{"compound": "Ca3Sn", "space_group": "P63/m", "system": "(0001) surface, 11.0 Å film", "method": "r²SCAN+D3(BJ)", "γ_surf [J/m²]": 0.82}
{"compound": "CaF2-type NiSi2", "system": "bismuth dopant on a nickel site (Bi_Ni), 1-in-16 replacement", "method": "rVV10", "electronic density of states near the Fermi level (within about 0.4 eV) [states/eV per atom]": 0.384}
{"compound": "orthorhombic CdHg2Te3", "space_group": "F222, orthorhombic", "method": "BEEF-vdW", "electronic density of states near the Fermi level (within about 0.4 eV) [states/eV per atom]": 0.370}
{"compound": "rhombohedral Sr3TaNbO8", "space_group": "R3m, rhombohedral", "method": "r²SCAN", "remark": "doubtful: two programs disagree under PBEsol", "extinction coefficient at 193 nm": 0.705}
{"compound": "Ti3W4", "space_group": "R-3m", "system": "(0001) surface, 6.3 Å film", "method": "HSE12s", "electronic density of states near the Fermi level (within about 0.2 eV) [states/eV per atom]": 0.970}
{"compound": "trigonal MgCd2Se3", "space_group": "P-3m1, trigonal", "method": "PET-OMAD-S (machine-learned potential)", "atomic volume [A^3/atom]": 21.7}
{"compound": "monoclinic Fe8Ir", "space_group": "C2/m, monoclinic", "method": "r²SCAN", "net magnetic moment μ [μB/atom]": 2.43}
{"compound": "Ni8Sn2Sb", "space_group": "Immm", "system": "(001) surface, 16.4 Å film", "method": "r²SCAN+rVV10", "work function φ [eV]": 4.62}
{"compound": "orthorhombic Ni6Co3Cu2Al", "space_group": "Immm, orthorhombic", "method": "MACE-MPA-0 (machine-learned potential)", "atomic volume [A^3/atom]": 11.3}
{"compound": "orthorhombic Pt5Pd4", "space_group": "Immm, orthorhombic", "system": "(001) surface plane, 17.5 Å thick layer", "method": "MS-PBEl", "remark": "doubtful: it includes the strain energy of another functional's geometry", "γ_surf [J/m²]": 1.99}
{"compound": "Sr3CaS4", "space_group": "P4/mmm", "system": "(110) surface, 8.8 Å film", "method": "HISS", "calculated bandgap [eV]": 4.04}
{"compound": "VIr8", "system": "thin (110)-oriented layer, slab thickness ca. 11 Å, Miller indices {100} in the underlying cubic lattice, Cu substitution at the outermost Ir positions", "method": "HSE", "work function φ [eV]": 4.05}
{"compound": "tetragonal Ca2AgCu3P4", "space_group": "P-4m2, tetragonal", "method": "MACE-MPA-0 (machine-learned potential)", "C44 [GPa]": 27.41, "Poisson's ratio νH in the Hill approximation": 0.345}
{"compound": "orthorhombic Sr2HfTe4", "space_group": "Pbam, orthorhombic", "method": "TASK", "orientationally averaged effective hole mass (harmonic average) [m₀]": 0.433}
{"compound": "tetragonal PtAl4Ge", "space_group": "P4/mmm, tetragonal", "system": "(101) surface plane, 6.9 Å thick layer", "method": "r²SCAN", "mean NN distance [Å]": 2.482, "film thickness t from the outermost nuclear positions [Å]": 4.771, "minimum interatomic distance [Å]": 2.404}
{"compound": "monoclinic Hf2PtS2Se4", "space_group": "Cm, monoclinic", "method": "r²SCAN+D3(BJ)", "ΔEf [eV atom⁻¹]": -1.22}
{"compound": "trigonal Hf2Zr3N4", "space_group": "P-3m1, trigonal", "system": "neutral zirconium vacancy (V_Zr) (3-fold site), 36-atom cell, chemical potentials of the pure elements", "method": "r²SCAN", "E_f [eV]": 3.51}
{"compound": "tetragonal LaZrSi", "space_group": "P4/nmm, tetragonal", "method": "PET-MAD-S 1.6 (machine-learned potential)", "bulk modulus [GPa]": 59}
{"compound": "monoclinic MnIrCl6", "space_group": "C2, monoclinic", "system": "two-dimensional (2D) nanosheet, 1 layer thick", "method": "DFT-LDA", "net magnetic moment μ [μB/atom]": 0.50}
{"compound": "Cs3BiTe3", "space_group": "R3m", "method": "TASK", "electron effective mass [m₀]": 0.60}
{"compound": "orthorhombic EuSeO3Cl", "space_group": "Pnma, orthorhombic", "system": "gallium dopant on a selenium site (Ga_Se), 1-in-4 replacement", "method": "v2-sregTM", "electronic density of states near the Fermi level (within about 0.4 eV) [states/eV per atom]": 0.674, "spin polarization ratio near the Fermi energy [%]": 94.72, "total magnetization of the cell [Bohr magnetons]": 23, "largest local magnetic moment (spin contribution) [Bohr magnetons]": 5.929}
{"compound": "monoclinic Rb2TaF2Br4", "space_group": "C2/m, monoclinic", "system": "(110) surface plane, 5.9 Å thick layer", "method": "HSE", "electronic density of states near the Fermi level (within about 0.2 eV) [states/eV per atom]": 0.540}
{"compound": "orthorhombic NiSi2P3", "space_group": "Imm2, orthorhombic", "system": "(100) surface plane, 7.0 Å thick layer", "method": "WC", "γ_surf [J/m²]": 1.07}
{"compound": "AuCu", "space_group": "R-3m", "system": "Pt substituting for Au, 1 in 16", "method": "optPBE-vdW", "electronic density of states near the Fermi level (within about 0.4 eV) [states/eV per atom]": 0.306}
{"compound": "LaAlGe2", "system": "thin (001)-oriented layer, ≈7-Å-thick layer with the outermost Al substituted by Sn, indices in the ordered crystal's lattice basis", "method": "vdW-DF-C09", "work function φ [eV]": 3.86}
{"compound": "tetragonal ordered Zr0.5Ti0.5Pd7", "space_group": "P4/mmm, tetragonal", "system": "neutral palladium vacancy (V_Pd) (site 1 of 5), periodic cell with 32 atoms", "method": "GGA-PBEsol", "electronic density of states near the Fermi level (within about 0.4 eV) [states/eV per atom]": 0.994}
{"compound": "rhombohedral Cs2RbAg3As2", "space_group": "R-3m, rhombohedral", "method": "GGA-PBEsol", "transverse wave speed cT in a polycrystalline solid [km s⁻¹]": 1.082, "Debye temperature from elastic constants [K]": 115.2}
{"compound": "orthorhombic Fe2Pd3Pt3", "space_group": "Fmmm, orthorhombic", "method": "GGA-PBEsol", "remark": "not the ground state", "electronic density of states near the Fermi level (within about 0.4 eV) [states/eV per atom]": 1.088, "spin polarization ratio near the Fermi energy [%]": -42.94, "largest local magnetic moment (spin contribution) [Bohr magnetons]": 3.198, "MAE (positive for easy axis) [meV per atom]": -0.174, "magnetocrystalline anisotropy energy per unit volume (positive values favor an easy axis) [MJ/m³]": -1.966, "element-resolved orbital moment for the most magnetic element [Bohr magnetons]": 0.083}
{"compound": "orthorhombic Ba2PN3", "space_group": "Cmcm, orthorhombic", "method": "HSE", "calculated bandgap [eV]": 2.55}
{"compound": "Mg4Co", "space_group": "C2/c", "method": "HSE", "electronic density of states near the Fermi level (within about 0.4 eV) [states/eV per atom]": 0.326, "spin polarization ratio near the Fermi energy [%]": -12.34, "largest local magnetic moment (spin contribution) [Bohr magnetons]": 1.738}
{"compound": "δ-Cr", "system": "substitutional antimony (Sb_Cr) (14-fold site), 1-in-32 replacement", "method": "MS-PBEl", "remark": "doubtful: it includes the strain energy of another functional's geometry", "ΔE_sub [eV]": 1.28}
{"compound": "tetragonal ordered K0.5Na0.5LiS", "space_group": "P4mm, tetragonal", "system": "neutral sulfur vacancy (V_S) (site 2 of 2), periodic cell with 24 atoms", "method": "WC", "calculated width of the largest electronic gap close to EF [eV]": 1.760, "calculated HOMO-LUMO gap [eV]": 0.577}